DFT results

PBE+D3(BJ) predicts that trigonal MoVS2Se2 in P3m1 ((0001) in-plane biaxial strain of -1.5%) has a largest atomic spin magnetic moment of 0.688 μB, an E_strained − E_unstrained of 6.225 meV per atom and a half-trace of the in-plane stress tensor (compression negative) of -3.548 GPa.
HSE06@PBE predicts that tetragonal ordered Hf0.25Zr0.75O2 in P-4m2 ((001) in-plane biaxial strain of -3%) has a computed minimum direct energy gap of 6.391 eV.
r2SCAN gives CdZnTe2 in Cm (-1.5% biaxial strain in the (001) plane) a directionally averaged hole effective mass (harmonic mean) of 0.270 mₑ, an E_strained − E_unstrained of 3.236 meV per atom and a half-trace of the in-plane stress tensor (compression negative) of -1.018 GPa.
HSE06 predicts that a freestanding sheet of ordered Sn0.5Ge0.5Sb2Te4 (uniaxially strained in-plane by -0.8%, normal to a shortest lattice vector) (remark: doubtful) has an electron affinity of 4.9 eV.
HSE06@PBE gives a freestanding sheet of BiSbS3 a computed band gap of 1.4 eV.
PBEsol gives ilmenite-type manganese metastannate (applied [11-20]–[0001] shear of +1.5%) (remark: not the ground state) a computed band gap of 0.0 eV.
PBEsol gives orthorhombic SnGe2N4 in Imma a CBM effective mass of 0.16 mₑ.
r2SCAN predicts that trigonal In3NSb2 in P3m1 has a ρ_calc of 5.926 g/cc, an average nearest-neighbor distance of 2.507 Å, a lattice parameter along the a axis of 4.255 Å, a lattice constant c of 10.76 Å and a mean Sb-site bond distance (CN = 4) of 2.773 Å.
HSE06@PBE gives hexagonal ordered W0.5Mo0.5Te2 in P-6m2 a computed band gap of 1.1 eV.
PBEsol predicts that Co2GeSi in P21 has a lattice parameter along the a axis of 4.481 Å, a unit-cell parameter b of 4.474 Å, a lattice constant c of 8.958 Å, a ρ_calc of 8.085 g/cc, an average nearest-neighbor distance of 2.319 Å and a β (conventional cell) of 90.13 °.
PBE gives monoclinic CoBiTe in P2/m (uniaxial strain ∥ [100]: +1.2%) a lattice parameter along the a axis of 5.590 Å, a unit-cell parameter b of 3.832 Å, a lattice constant c of 6.408 Å, a ρ_calc of 9.591 g/cc, an average nearest-neighbor distance of 2.588 Å and a d_min(Bi–first shell) of 2.661 Å.
PBE gives cubic Zr4Co7Ge6 in Im-3m (uniaxial strain ∥ [001]: +0.5%) a mean density of states in a window of roughly ±0.4 eV centred on E_F of 0.536 states/eV per atom, an E_strained − E_unstrained of 0.250 meV per atom and a uniaxial stress (tension positive) of 1.088 GPa.
PBE+D3(BJ) gives rhombohedral Hg2PI in R3m a cell volume per atom of 32 Å³/atom.
PBEsol predicts that tetragonal BeFeCo2 in P4/mmm has a cell volume per atom of 10 Å³/atom.
PBEsol gives CdZnSSe in P3m1 (on the lattice of HgZnSSe) a directionally averaged hole effective mass (harmonic mean) of 0.289 mₑ.
LDA+SOC predicts that AcH2 in Fm-3m (-2.25% uniaxial strain along [111]) has a mean density of states in a window of roughly ±0.2 eV centred on E_F of 0.300 states/eV per atom, a mean magnitude of the group velocity on the Fermi surface of 5.668 10⁵ m/s, an E_strained − E_unstrained of 2.884 meV per atom and a uniaxial stress (tension positive) of -2.504 GPa.